First-principles data

formula, case, functional, remark, result
a free-standing (-111) film of 3 cation layers cut from monoclinic (P21/c) HfO2, "in-plane lattice relaxed, with areas as cut, bare", r2SCAN+rVV10, this method missed its lab check, "surface relaxation of the metal-layer spacing d_1,2 compared with the bulk crystal (first layer outermost, mean of both surfaces) 1.5 %"
a free-standing (011) film of 3 cation layers cut from monoclinic (P21/c) Hf0.5Zr0.5O2, "Hf and Zr in alternate planes, bare", r2SCAN+rVV10, this method missed its lab check, percentage change from bulk in the separation of cation layers 1 and 2 (labelled from the surface whose vacuum level is higher) -6.5 %; percentage change from bulk in the separation of cation layers 2 and 3 (labelled from the surface whose vacuum level is higher) -5.1 %
M-phase (P21/c) ZrO2 (-101) film with 8 layers of metal ions and vacuum on both sides, NH3 coverage of 1 per 35 Å² on each side, r2SCAN+rVV10, not checked against measurements, "surface relaxation of the metal-layer spacing d_1,2 compared with the bulk crystal (first layer outermost, mean of both surfaces) -6.5 %; surface relaxation of the metal-layer spacing d_2,3 compared with the bulk crystal (first layer outermost, mean of both surfaces) -0.7 %; surface relaxation of the metal-layer spacing d_3,4 compared with the bulk crystal (first layer outermost, mean of both surfaces) 0.9 %; surface relaxation of the metal-layer spacing d_4,5 compared with the bulk crystal (first layer outermost, mean of both surfaces) -1.0 %"